First-principles data

| Crystal | Symmetry | Case | Method | Remark | Result | lab value |
|---|---|---|---|---|---|---|
| CaRhZn(010) slab | Pnma | 4.4 Å film | r2SCAN | - | near-Fermi-level density of states (DOS, window half-width ≈ 0.2 eV) 0.413 states/eV per atom | - |
| Na2Te2O7 | Imma | Ag-for-Na substitution (site 1 of 2), 1 in 8 | r2SCAN | - | lattice parameter a 7.266 angstrom; unit-cell parameter b 10.16 angstrom; unit-cell parameter c 7.462 angstrom; average bond length at the dopant site (8 nearest neighbors) 2.564 angstrom; atomic volume change ΔΩ/Ω0 0.581 % | - |
| Rb5CuO2Te | P4/mmm | - | r2SCAN | - | calculated energy gap 1.11 eV | - |
| Ba2NH(11-20) slab | P-3m1 | 9.6 Å film | WC | - | calculated direct band gap 0.837 eV | - |
| Nb5Ru6Pd | Immm | - | LDA | - | calculated energy gap 0.00 eV | - |
| PbAl2TiO6(001) slab | C2/c | 11.1 Å film | HSEsol+SOC | - | calculated direct band gap 3.943 eV | - |
| LaNiO6I | P312 | - | SOGGA | - | net magnetization 0.22 μB per atom | - |
| In2PSb | I-42d | (110) surface, 6.6 Å film | HSE06 | - | calculated direct band gap 1.177 eV | - |
| GaAl2PSb2 | Imm2 | - | HSE06 | - | mh* (harmonic average over directions) 0.200 m0; isotropic shear modulus μ (Hill approximation) 38.25 GPa; polycrystalline Young's modulus (Hill) 95.62 GPa; isotropic Poisson ratio (VRH) 0.250; longitudinal wave velocity of the polycrystalline aggregate 5.203 km/s; polycrystalline transverse sound velocity 3.005 km/s | - |
| ordered Hf0.5Zr0.5SeTe | P-3m1 | - | MVS | - | near-Fermi-level density of states (DOS, window half-width ≈ 0.4 eV) 0.095 states/eV per atom | - |
| rock salt KCl | Fm-3m | - | PBE0 | - | calculated energy gap 7.37 eV | band gap 8.48 eV (NaCl structure) |
| HfTiInN | P-3m1 | - | HSE12 | - | near-Fermi-level density of states (DOS, window half-width ≈ 0.2 eV) 0.287 states/eV per atom | - |
| MnSe | P63mc | (10-10) surface, 3.6 Å film | r2SCAN+SOC | not the ground state | conduction band minimum below the vacuum level 3.52 eV | - |
| ordered W3Se0.5S1.5 | Amm2 | - | rVV10 | - | E_form 0.00 eV atom⁻¹ | - |
| ZrWCoSi2 | I-4m2 | neutral Si vacancy, 25-atom cell | PBEsol+DMFT | - | maximum dynamically screened moment of a d shell in the paramagnetic state 0.265 μ_B; maximum equal-time d-shell moment 1.448 μ_B | - |
| ordered MoS1.4Se0.2Te0.4 | - | I-for-Te substitution (site 2 of 2) in a sheet, 16.7% I | HSE06 | doubtful | calculated widest band gap in the vicinity of the Fermi level 0.844 eV | - |
| Ta3Nb4C3N4 | P3m1 | S-for-N substitution (site 3 of 4), 8.33% S | MS-B86bl | - | near-Fermi-level density of states (DOS, window half-width ≈ 0.4 eV) 0.417 states/eV per atom | - |
| Ta2Cr | I4/mmm | - | HSE06 | doubtful: it includes the strain energy of another functional's geometry | E_form 0.26 eV atom⁻¹ | - |
| Ti2WSi2 | - | (101) film, about 11 Å thick (on the ordered crystal's own axes) | PBEsol | - | near-Fermi-level density of states (DOS, window half-width ≈ 0.2 eV) 0.563 states/eV per atom | - |
| V4CP2N | P-3m1 | O-for-N substitution, 1 in 4 | LDA | - | near-Fermi-level density of states (DOS, window half-width ≈ 0.4 eV) 0.645 states/eV per atom | - |
| ordered Cs0.5K1.5TeCl4I2 | P-4m2 | - | WC | - | V/N 34.5 Å³/atom | - |
| BaAu2InSn(110) slab | P4/nmm | 4.9 Å film | r2SCAN | - | E_surf 0.61 J/m² | - |
| Ti4IrCu | - | (110) film, about 8 Å thick, with Au for the outermost Cu | HISS | doubtful | WF 4.14 eV | - |
| Cu3AsS4 | I-42m | Pb-for-Cu substitution (site 1 of 2), 1 in 15 | r2SCAN | - | substitution energy E_sub 1.07 eV | - |
| Ti2Ru2NiAl | P3m1 | neutral Ni on the Al site, 36-atom cell | PBEsol | - | near-Fermi-level density of states (DOS, window half-width ≈ 0.4 eV) 0.665 states/eV per atom | - |
| ordered Mg0.2Cd0.4Hg0.4S | Imm2 | - | MACE-MPA-0 (machine-learned potential) | without LO-TO splitting | highest-frequency Γ mode without LO–TO splitting 321 cm^-1 | - |
| Au4Sn2Bi3 | C2/m | (010) surface, 8.4 Å film | r2SCAN+D3(BJ) | doubtful: it includes the strain energy of another functional's geometry | E_surf 0.71 J/m² | - |
| SrBiO3 | R3 | neutral Sr vacancy (site 2 of 2), 30-atom cell, from the pure elements | PBEsol | doubtful: the cell isn't fully relaxed | ΔEf 7.24 eV | - |
| VIrO5 | C2/c | neutral vanadium vacancy, 28-atom cell, from the pure elements | PBEsol | - | ΔEf 10.17 eV | - |
| K2Cr3O10 | P2_1/c | neutral O vacancy (site 4 of 10), 60-atom cell | PBEsol | - | mean outward relaxation of the nearest neighbours around the defect 0.976 angstrom; maximum host-atom displacement 0.995 angstrom | - |
| Sn2SiGe2 | C2/m | (010) surface, 5.7 Å film | r2SCAN | - | near-Fermi-level density of states (DOS, window half-width ≈ 0.2 eV) 0.377 states/eV per atom | - |
| YZnGa | P6_3mc | Al-for-Zn substitution, 1 in 8 | r2SCAN | - | lattice parameter a 4.393 angstrom; unit-cell parameter c 7.188 angstrom; average bond length at the dopant site (3 nearest neighbors) 2.592 angstrom; atomic volume change ΔΩ/Ω0 0.339 % | - |